Crystal; Space group; Functional; Result; experiment
Hf2BeB3; Fmmm; the Boltzmann equation for a metal (on r2SCAN's electron-phonon coupling, with PBEsol's spin-orbit correction); "mean free path of electrons at 300 K in r2SCAN, with any correction for spin-orbit coupling 13.8 nm; phonon-limited resistivity at 300 K 11.85 μΩ cm; resistivity at 300 K of a square wire 8 nm wide in r2SCAN, with any correction for spin-orbit coupling 24.6 μΩ cm; Drude lifetime of the electrons at 300 K in r2SCAN, with any correction for spin-orbit coupling 18.9 fs; ratio of the highest to the lowest resistivity by direction in r2SCAN, with any correction for spin-orbit coupling 1.17; phonon-limited resistivity at 300 K along the best direction in r2SCAN, with any correction for spin-orbit coupling 10.80 μΩ cm"; -
hexagonal CaGaC₃; P6₃/mmc; phonons alone in r2SCAN, at 300 K; "mean free path of electrons at 300 K in r2SCAN, with any correction for spin-orbit coupling 20.6 nm; phonon-limited resistivity at 300 K 11.90 μΩ cm"; -
iridium; -; the Boltzmann equation for a metal (on r2SCAN's electron-phonon coupling, with PBEsol's spin-orbit correction); "mean free path of electrons at 300 K in r2SCAN, with any correction for spin-orbit coupling 7.8 nm; phonon-limited resistivity at 300 K in r2SCAN, with any correction for spin-orbit coupling 5.40 μΩ cm; resistivity at 300 K of a square wire 8 nm wide in r2SCAN, with any correction for spin-orbit coupling 11.0 μΩ cm; Drude lifetime of the electrons at 300 K 8.9 fs; ratio of the highest to the lowest resistivity by direction in r2SCAN, with any correction for spin-orbit coupling 1.00; phonon-limited resistivity at 300 K along the best direction in r2SCAN, with any correction for spin-orbit coupling 5.40 μΩ cm"; -
orthorhombic Sc₃BiSb₂; Cmcm; the Boltzmann equation for a metal (on r2SCAN's electron-phonon coupling, with PBEsol's spin-orbit correction); "mean free path of electrons at 300 K in r2SCAN, with any correction for spin-orbit coupling 21.9 nm; phonon-limited resistivity at 300 K 28.34 μΩ cm; resistivity at 300 K of a square wire 8 nm wide in r2SCAN, with any correction for spin-orbit coupling 69.2 μΩ cm; Drude lifetime of the electrons at 300 K in r2SCAN, with any correction for spin-orbit coupling 44.3 fs; ratio of the highest to the lowest resistivity by direction in r2SCAN, with any correction for spin-orbit coupling 1.83; phonon-limited resistivity at 300 K along the best direction in r2SCAN, with any correction for spin-orbit coupling 23.92 μΩ cm"; -
tetragonal Ni₃Be₂Zn; P4/mmm; phonons alone in r2SCAN, at 300 K; "mean free path of electrons at 300 K in r2SCAN, with any correction for spin-orbit coupling 24.8 nm; phonon-limited resistivity at 300 K in r2SCAN, with any correction for spin-orbit coupling 5.47 μΩ cm"; -
1T-silicon ditelluride; P-3m1; the Boltzmann equation for a metal (on r2SCAN's electron-phonon coupling, with PBEsol's spin-orbit correction); "mean free path of electrons at 300 K in r2SCAN, with any correction for spin-orbit coupling 2.8 nm; phonon-limited resistivity at 300 K in r2SCAN, with any correction for spin-orbit coupling 101.73 μΩ cm; resistivity at 300 K of a square wire 8 nm wide in r2SCAN, with any correction for spin-orbit coupling 88.0 μΩ cm; Drude lifetime of the electrons at 300 K in r2SCAN, with any correction for spin-orbit coupling 4.9 fs; ratio of the highest to the lowest resistivity by direction 11.31; phonon-limited resistivity at 300 K along the best direction 70.82 μΩ cm"; -
monoclinic Ti₄Be₅Si₃; P2; phonons alone in r2SCAN, at 300 K; "mean free path of electrons at 300 K in r2SCAN, with any correction for spin-orbit coupling 11.5 nm; phonon-limited resistivity at 300 K 19.10 μΩ cm"; -
orthorhombic Ti₃InO; Cmcm; phonons alone in r2SCAN, at 300 K; "mean free path of electrons at 300 K in r2SCAN, with any correction for spin-orbit coupling 4.4 nm; phonon-limited resistivity at 300 K 57.32 μΩ cm"; -
orthorhombic HfNbC; Pmn2₁; the Boltzmann equation for a metal (on r2SCAN's electron-phonon coupling, with PBEsol's spin-orbit correction); "mean free path of electrons at 300 K in r2SCAN, with any correction for spin-orbit coupling 6.3 nm; phonon-limited resistivity at 300 K 30.46 μΩ cm; resistivity at 300 K of a square wire 8 nm wide in r2SCAN, with any correction for spin-orbit coupling 24.6 μΩ cm; Drude lifetime of the electrons at 300 K in r2SCAN, with any correction for spin-orbit coupling 12.5 fs; ratio of the highest to the lowest resistivity by direction in r2SCAN, with any correction for spin-orbit coupling 3.53; phonon-limited resistivity at 300 K along the best direction in r2SCAN, with any correction for spin-orbit coupling 16.26 μΩ cm"; -
orthorhombic Pd₆Ag₅Zn; Immm; phonons alone in r2SCAN, at 300 K; "mean free path of electrons at 300 K in r2SCAN, with any correction for spin-orbit coupling 59.5 nm; phonon-limited resistivity at 300 K in r2SCAN, with any correction for spin-orbit coupling 2.63 μΩ cm"; -
orthorhombic CsTi₄Ge₂Si₂Te₄; C222; the Boltzmann equation for a metal (on r2SCAN's electron-phonon coupling, with PBEsol's spin-orbit correction); "mean free path of electrons at 300 K in r2SCAN, with any correction for spin-orbit coupling 11.6 nm; phonon-limited resistivity at 300 K in r2SCAN, with any correction for spin-orbit coupling 27.44 μΩ cm; resistivity at 300 K of a square wire 8 nm wide in r2SCAN, with any correction for spin-orbit coupling 29.4 μΩ cm; Drude lifetime of the electrons at 300 K in r2SCAN, with any correction for spin-orbit coupling 25.8 fs; ratio of the highest to the lowest resistivity by direction 118.35; phonon-limited resistivity at 300 K along the best direction 18.34 μΩ cm"; -
orthorhombic Cu₇Zn₂Al; Cmmm; phonons alone in r2SCAN, at 300 K; "mean free path of electrons at 300 K in r2SCAN, with any correction for spin-orbit coupling 20.6 nm; phonon-limited resistivity at 300 K 4.15 μΩ cm"; -
alpha-tantalum; -; the Boltzmann equation for a metal (on r2SCAN's electron-phonon coupling, with PBEsol's spin-orbit correction); "mean free path of electrons at 300 K in r2SCAN, with any correction for spin-orbit coupling 3.2 nm; phonon-limited resistivity at 300 K 14.95 μΩ cm; resistivity at 300 K of a square wire 8 nm wide in r2SCAN, with any correction for spin-orbit coupling 20.6 μΩ cm; Drude lifetime of the electrons at 300 K in r2SCAN, with any correction for spin-orbit coupling 4.3 fs; ratio of the highest to the lowest resistivity by direction in r2SCAN, with any correction for spin-orbit coupling 1.00; phonon-limited resistivity at 300 K along the best direction in r2SCAN, with any correction for spin-orbit coupling 14.95 μΩ cm"; resistivity = 12.45 μΩ cm (293 K)
Hf3AlN; Cmcm; the Boltzmann equation for a metal (on r2SCAN's electron-phonon coupling, with PBEsol's spin-orbit correction); "mean free path of electrons at 300 K in r2SCAN, with any correction for spin-orbit coupling 5.1 nm; phonon-limited resistivity at 300 K 31.60 μΩ cm; resistivity at 300 K of a square wire 8 nm wide in r2SCAN, with any correction for spin-orbit coupling 20.0 μΩ cm; Drude lifetime of the electrons at 300 K in r2SCAN, with any correction for spin-orbit coupling 10.6 fs; ratio of the highest to the lowest resistivity by direction in r2SCAN, with any correction for spin-orbit coupling 8.94; phonon-limited resistivity at 300 K along the best direction in r2SCAN, with any correction for spin-orbit coupling 15.20 μΩ cm"; -
ZrTi4C5; C2/m; phonons alone in r2SCAN, at 300 K; "mean free path of electrons at 300 K in r2SCAN, with any correction for spin-orbit coupling 19.2 nm; phonon-limited resistivity at 300 K 14.82 μΩ cm"; -
L12 Ni₃Ge; -; phonons alone in r2SCAN, at 300 K; "mean free path of electrons at 300 K in r2SCAN, with any correction for spin-orbit coupling 10.3 nm; phonon-limited resistivity at 300 K 37.79 μΩ cm"; -
hexagonal ScZrN; P-6m2; phonons alone in r2SCAN, at 300 K; "mean free path of electrons at 300 K in r2SCAN, with any correction for spin-orbit coupling 10.0 nm; phonon-limited resistivity at 300 K 48.06 μΩ cm"; -
cubic Mg₂Cu₃Zn; P4₃32; phonons alone in r2SCAN, at 300 K; "mean free path of electrons at 300 K in r2SCAN, with any correction for spin-orbit coupling 16.1 nm; phonon-limited resistivity at 300 K 6.17 μΩ cm"; -